[PBE] orthorhombic SnS(010) slab in Pnma, No. 62, film thickness 4.0 Å: electron affinity = 3.89 eV [measured: SnS (Pnma): electron affinity 3.65 eV (single crystal, 300 K, XPS and IPES)]
[LDA] hexagonal ordered InSe0.5S0.5 in P63mc, No. 186, two-dimensional structure, 2-layer slab (remark: doubtful): electron affinity = 4.82 eV
[PBEsol] trigonal Zn2PI(11-20) slab in P3m1, No. 156, film thickness 6.1 Å: electron affinity = 3.52 eV
[PBE0@PBE] corundum-type In2O3 in R-3c, (0001) surface, 9.8 Å film: electron affinity = 4.66 eV [measured: In2O3 (Ia-3): electron affinity 4.5 eV]
[LDA] cubic BaCl2 in Fm-3m, (111) surface, 16.7 Å film: electron affinity = 1.97 eV
[r2SCAN+rVV10] I-Cu2WS4, two-dimensional structure, 2-layer slab: electron affinity = 4.16 eV
[PBEsol+D3(BJ)] MgTe in Fm-3m, (110) surface, 4.2 Å film: electron affinity = 3.45 eV
[PBEsol] hexagonal RbMo3Te3(0001) slab in P63/m, No. 176, film thickness 9.1 Å: electron affinity = 4.08 eV
[PBEsol] monoclinic SnGe2O6(001) slab in C2/c, No. 15, film thickness 10.6 Å: electron affinity = 6.01 eV
[HSE06@PBE] orthorhombic SiO2(010) slab in Pna21, No. 33, film thickness 10.6 Å: electron affinity = 3.75 eV [measured: SiO2 (phase not stated): electron affinity 0.9 eV]
[PBEsol] monoclinic CuGaSSe(010) slab in Cc, No. 9, film thickness 3.8 Å: electron affinity = 3.70 eV
[HSE06@PBE] tetragonal LiGaO2(001) slab in P41212, No. 92, film thickness 4.8 Å: electron affinity = 3.16 eV
[PBEsol] ferroelectric LiTaO3(11-20) slab in R3c, No. 161, film thickness 5.1 Å: electron affinity = 2.45 eV
[PBE0@PBE] CsCl, (110)-oriented film, ≈8 Å thick, Cs → Ag substitution at the outermost Cs sites: electron affinity = 5.50 eV
[LDA] orthorhombic ordered GeS0.5Se0.5 in Pmc21, No. 26, two-dimensional structure, layer count 1: electron affinity = 3.65 eV
[r2SCAN+D3(BJ)] trigonal ordered Ga0.5Al0.5N(11-20) slab in P3m1, No. 156, film thickness 6.3 Å: electron affinity = 3.44 eV